{"formula": "BaSe₂S", "sg": "#113", "xc": "r2SCAN", "modulus of rigidity (G) [GPa]": 19, "elastic modulus [GPa]": 48}